DFT results

r2SCAN predicts that HfP4V6 (P-6m2) has a net spin moment (with spin-orbit coupling) of 2.28 μB per formula unit.
r2SCAN+U predicts that Al3BCa4CrO14Si (P1) has an elastic constant (C44) of 73.3 GPa, an elastic constant (C55) of 36.6 GPa, an elastic constant (C66) of 41.9 GPa, an elastic constant (C14) of -1.7 GPa, an elastic constant (C15) of -7.8 GPa and an elastic constant (C16) of 3.2 GPa.
r2SCAN gives NaMg(SO4)F·2H2O (P21/m) a bulk modulus of 47 GPa.
r2SCAN gives Rb2SnZn (Cmcm) a hole mass (along a) of 0.88 m_e, a hole mass (along c) of 1.0 m_e and a hole mass (along b) of 3.3 m_e.
r2SCAN+rVV10 gives At3Br4K8 (C2/m) a volume of 43.1 Å³/atom.
r2SCAN predicts that Ga6Hf10N (P-31m) has a reflectance (450 nm) of 42 %, a reflectance (550 nm) of 49 %, a reflectance (633 nm) of 48 % and a reflectance (650 nm) of 48 %.
r2SCAN predicts that CdF4Pd (I4/mcm) has a nearest neighbours (Pd–F) of 1.99 Å and a nearest neighbours (Cd–F) of 2.34 Å.
r2SCAN gives Cu2Mg8Pd (Immm) a nearest neighbours (Mg–Cu) of 2.77 Å and a nearest neighbours (Mg–Pd) of 2.83 Å.
r2SCAN gives Cu2GeZr (Cmcm) a states at the Fermi level of 0.33 per eV per atom.
r2SCAN+U predicts that CrFeMgO4 (Imma) has a bulk over shear modulus of 2.39, a longitudinal sound speed of 7.99 km/s, a transverse sound speed of 4.14 km/s, a mean sound speed of 4.64 km/s, a Debye temperature of 628 K and a minimum lattice thermal conductivity of 1.9 W/(m K).
r2SCAN predicts that Ca6GeSi2 (Immm) has a magnetisation of 0.084 T and a spin polarisation at Fermi level of -58 %.
HSE06 gives Cs2FORb (Cmcm) a calculated least direct gap of 3.08 eV and a calculated band gap with spin-orbit coupling of 2.90 eV.